First-principles data

According to DFT-PBE, tantalum monocarbide (TaC) (P63/mmc) (remark: without LO-TO splitting) has a highest zone-center phonon frequency of 696 cm⁻¹.
At the SevenNet-0 (machine-learned potential) level, CdZn11 (Pmm2) (remark: without LO-TO splitting) shows a highest zone-center phonon frequency of 170 cm⁻¹.
According to PET-OMat-S (machine-learned potential), B2 cobalt aluminide (constrained to the CoFe lattice) (remark: without LO-TO splitting) has a highest zone-center phonon frequency of 332 cm⁻¹.
At the DFT-PBEsol level, TiW (Cmmm) (biaxial ε∥ = -2%, (001) plane) (remark: without LO-TO splitting) shows a highest zone-center phonon frequency of 248 cm⁻¹.